At the rev-vdW-DF2 level, solid Mo(C5H5)(allyl)(CO)2 (hypothetical molecular crystal built by substitution in the Cr analogue's structure, P21/c, 8 f.u. in the primitive cell, crystallographic disorder replaced by an ordered arrangement) shows an average Mo–C bond length of 2.257 angstrom, a min. intermol. O-H dist. of 2.28 angstrom, a min. intermol. C-H dist. of 2.55 angstrom, a shortest intermolecular carbon–carbon contact distance of 3.17 angstrom and a min. intermol. Mo-C dist. of 4.35 angstrom.